Calculated properties

[optB88-vdW] Pt4Ag (No. 12): mean density of states in a window of roughly ±0.4 eV centred on E_F = 1.189 states/eV per atom
[PBEsol] W2RhCuAl8 (P312): mean density of states in a window of roughly ±0.4 eV centred on E_F = 0.510 states/eV per atom, G_VRH = 59.40 GPa, Young's modulus (Voigt–Reuss–Hill average) = 157.3 GPa, elastic constant C11 = 198.1 GPa, elastic constant C12 = 121.7 GPa, elastic constant C13 = 110.3 GPa
[PBEsol] ZrZnAlIn (No. 47): mean density of states in a window of roughly ±0.4 eV centred on E_F = 0.272 states/eV per atom, max. Γ phonon freq. (computed cell) = 316.3 cm⁻¹, alloy formation enthalpy from the P4/mmm parent compounds ZrZnAl2 and ZrZnIn2 = 21.79 meV atom⁻¹
[WC] TiMo2AlC2 MAX phase: mean density of states in a window of roughly ±0.4 eV centred on E_F = 0.447 states/eV per atom
[r²SCAN+D3(BJ)-ATM] Mg2ScWO6 (C2/m): mean density of states in a window of roughly ±0.4 eV centred on E_F = 0.399 states/eV per atom
[optB88-vdW] YGe2 (No. 11) (remark: doubtful): mean density of states in a window of roughly ±0.4 eV centred on E_F = 0.410 states/eV per atom
[SCAN+rVV10] Ta5NbC2N4 (No. 38): mean density of states in a window of roughly ±0.4 eV centred on E_F = 0.230 states/eV per atom
[vdW-DF3-opt2] Y3GaN (Pm-3m): mean density of states in a window of roughly ±0.4 eV centred on E_F = 0.377 states/eV per atom
[MS-PBEl] LaNi2As2 (No. 69): mean density of states in a window of roughly ±0.4 eV centred on E_F = 0.525 states/eV per atom
[HSE06] Sc4Au6CuAg (No. 107): mean density of states in a window of roughly ±0.4 eV centred on E_F = 0.278 states/eV per atom
[PBEsol] TaTiCo (No. 46): mean density of states in a window of roughly ±0.4 eV centred on E_F = 1.193 states/eV per atom, max. Γ phonon freq. (computed cell) = 298.6 cm⁻¹, alloy formation enthalpy from the I4/mcm parent compounds Ta2Co and Ti2Co = 14.16 meV atom⁻¹
[PBEsol] RhSi2 (No. 140): mean density of states in a window of roughly ±0.4 eV centred on E_F = 0.317 states/eV per atom, max. Γ phonon freq. (computed cell) = 440.4 cm⁻¹
[HSE06] W2V2SSe7 (No. 156): mean density of states in a window of roughly ±0.4 eV centred on E_F = 0.072 states/eV per atom, spin polarisation in the vicinity of the Fermi level = 34.76 %, maximum site-projected spin moment = 1.235 μB
[HSE03] HfTa3In8 (No. 139): mean density of states in a window of roughly ±0.4 eV centred on E_F = 0.382 states/eV per atom
[LDA] Cr2Ru3Ir3 (No. 69): mean density of states in a window of roughly ±0.4 eV centred on E_F = 1.039 states/eV per atom, spin polarisation in the vicinity of the Fermi level = 17.56 %, maximum site-projected spin moment = 0.919 μB
[HSE06] MgWRh2 (No. 65): mean density of states in a window of roughly ±0.4 eV centred on E_F = 0.470 states/eV per atom
[r2SCAN] MoNiGe (No. 62): mean density of states in a window of roughly ±0.4 eV centred on E_F = 0.651 states/eV per atom
[PBEsol] HgPb2Sn3Te6 (No. 12): mean density of states in a window of roughly ±0.4 eV centred on E_F = 0.309 states/eV per atom
[OFR2] VMoWS4 (No. 8) (remark: not the ground state): mean density of states in a window of roughly ±0.4 eV centred on E_F = 0.422 states/eV per atom, spin polarisation in the vicinity of the Fermi level = 21.65 %, maximum site-projected spin moment = 2.164 μB
[r2SCAN] ordered TaAs1.5P0.5 (No. 1): mean density of states in a window of roughly ±0.4 eV centred on E_F = 0.105 states/eV per atom, max. Γ phonon freq. (computed cell) = 365.9 cm⁻¹, alloy formation enthalpy from the C2/m parent compounds TaP2 and TaAs2 = 9.238 meV atom⁻¹
[HISS] AuNiAgIn (No. 22): mean density of states in a window of roughly ±0.4 eV centred on E_F = 0.295 states/eV per atom, max. Γ phonon freq. (computed cell) = 192.1 cm⁻¹
[HSEsol] Ta4Nb2Mo3W3 (No. 139): mean density of states in a window of roughly ±0.4 eV centred on E_F = 0.610 states/eV per atom
[r2SCAN] YSc3S4 (No. 221): mean density of states in a window of roughly ±0.4 eV centred on E_F = 0.524 states/eV per atom, G_VRH = 55.90 GPa, Young's modulus (Voigt–Reuss–Hill average) = 142.1 GPa, max. Γ phonon freq. (computed cell) = 361.2 cm⁻¹, alloy formation enthalpy from the Fm-3m parent compounds ScS and YS = 31.06 meV atom⁻¹, Poisson's ratio from the Hill-averaged bulk and shear moduli = 0.271
[PBEsol] Ba3CaFeRuO9 (No. 156): mean density of states in a window of roughly ±0.4 eV centred on E_F = 0.533 states/eV per atom, spin polarisation in the vicinity of the Fermi level = -5.18 %